Computed values

When CaNiSn₃ (I4mm) is calculated with GGA-PBEsol, the atomic volume is 23.3 Å3/atom.